Simulation summary

| Formula | System | Theory | Result |
|---|---|---|---|
| second transition state in the aqueous cleavage of the Si-O bond of Si(OSiH3)2(CH3)-OSiH3 (a cluster model of a low-k organosilicate) by HF with acetic acid | 3 further explicit waters, etchant at 1 mol/L, its parts already together, associative path; at this point: H transfer | B3LYP-D4/C-PCM | Si-O distance (bond to the leaving group) 1.890 Å; magnitude of the imaginary frequency 537 cm-1 |
| CH2C_ads → CH2_ads + C_ads on RhSi(011) (MnP prototype, Si surface termination, Miller indices for b < a < c) | - | RPBE//rev-vdW-DF2 | activation barrier from the adsorbed reactant 2.25 eV |